Calculated properties

otherwise clean silicon (001)-(2×1) surface, reaction F* + H* → HF(g) (recombinative desorption) at neighbouring atoms of two dimers in one row (Si-F and Si-H), lateral cell area of 2.36 nm²
functional: r2SCAN+rVV10
zero-point vibrational energy correction to the barrier height: -0.07 eV
zero-point energy correction to the reaction energy to the separated products: -0.05 eV